DFT results

PtS2 (space group P-3m1, no. 164), neutral S-on-Pt antisite defect, 27-site supercell, μ_S at the S-rich limit | PBE+D3(BJ) | formation enthalpy 0.6 eV
AgW3Ta (space group Cm, no. 8), (010) surface, 4.6 Å slab | DFT (PBE) | WF 4.6 eV
Ru2GeSi (space group P2_1, no. 4), (001) surface, 4.8 Å slab | DFT (PBEsol) | surface formation energy 2.3 J/m2
ε-CoSi, (001) surface, 8.8 Å slab | DFT-LDA (remark: doubtful: it includes the strain energy of another functional's geometry) | surface formation energy 2.4 J/m2
ZrHf3O8 (space group P-42m, no. 111), neutral Hf vacancy defect (site 2 of 2), 24-atom supercell | MS2 | M_tot per cell 4 μ_B | max. atomic spin moment m_s 0.636 μ_B
TeSe (space group P3_221, no. 154), Sb substituting for Se, biaxial ε_∥ = +1.6% on (0001), doping level 1/12 | PET-OMAD-S+D3(BJ) (machine-learned potential) | ΔE_sub -0.2 eV
Sb4Se3Te3 (space group C2/m), (010) surface, 4.1 Å film | PBEsol+D3 | electron affinity (EA) 3.3 eV
In3As2Sb (space group Pm, no. 6), Si substituting for In (site 3 of 6), site fraction 1/12 | MACE-MPA-0 (machine-learned potential) | ΔE_sub 1.2 eV
cubic Ag2O (space group Pn-3m, no. 224) | HSE06 hybrid DFT | theoretical VBM–CBM gap 1.1 eV [experimental value: band gap 1.2 eV (approximate value)]
Al4N3P (space group Pm, no. 6), neutral Al vacancy defect (site 4 of 4), 32-atom supercell, +1.5% in-plane biaxial strain, (001)-oriented in the ordered crystal's frame | DFT (PBE) | M_tot per cell 1 μ_B | max. atomic spin moment m_s 0.267 μ_B
zinc-blende SiGe | DFT (PBE) | incompressibility 74 GPa
MoWTe4 (space group P2_1/m, no. 11), neutral Te vacancy defect (site 2 of 4), 24-atom supercell | rVV10 | DOS near E_F (about ±0.4 eV) 0.387 states/eV per atom
chalcopyrite CdGeP2, (110) surface, 10.1 Å slab | DFT (PBE) (remark: doubtful: it includes the strain energy of another functional's geometry) | surface formation energy 0.6 J/m2
θ-TaN (space group P-6m2), (11-20) surface, 8.8 Å film | PET-OMat-S (machine-learned potential) | surface formation energy 2.6 J/m2
PdCo3Si4 (space group R3, no. 146), neutral Pd-on-Si antisite defect (next to 6 Co, 1 Pd and 6 Si), vs. pure elements, 32 atoms/cell | PET-OMat-S (machine-learned potential) | formation enthalpy 0.6 eV
Ga2In2Se3Te (space group P1, no. 1), (100) biaxial strain ε_∥ = +1%, ordered-cell indexing | B3LYP | theoretical maximum bandgap in the neighbourhood of the Fermi energy 1.163 eV | theoretical electronic gap between occupied and empty levels 1.163 eV
TaPO5 (space group P4/nmm, no. 129), (100) surface, 12.9 Å slab | PET-MAD-S 1.6 (machine-learned potential) | surface formation energy 1.4 J/m2
GaTlSeTe (space group Fmmm, no. 69) | DFT (PBE) (remark: doubtful: it includes the strain energy of another functional's geometry) | ΔE_f -0.4 eV atom⁻¹
PbCl2 (space group Fm-3m, no. 225), (110) surface, 12.2 Å slab | DFT (PBEsol) | ionization potential (IP) 6.5 eV
TiSe (space group Pnma, no. 62), (100) surface, 9.6 Å slab | DFT (PBE) | DOS near E_F (about ±0.2 eV) 0.778 states/eV per atom
MoWSeTe3 (space group Cm, no. 8), neutral Te vacancy defect (site 6 of 6), 24-atom supercell | PBE0 (remark: doubtful) | M_tot per cell 0.500 μ_B | max. atomic spin moment m_s 0.383 μ_B
Ni2GeSi (space group Pmc2_1, no. 26) | r2SCAN meta-GGA (remark: doubtful: it includes the strain energy of another functional's geometry) | ΔE_f -0.3 eV atom⁻¹
Ba3In2O6 (space group I4/mmm), (101) surface, 8.2 Å film | DFT (PBEsol) | average nearest-neighbour interatomic distance 2.237 Å | slab thickness between the outermost nuclei 7.644 Å | smallest interatomic separation 2.038 Å
HgCd2Te3 (space group I-4m2, no. 119), (100) surface, 4.7 Å slab | PET-OMAD-S+D3(BJ) (machine-learned potential) | surface formation energy 0.4 J/m2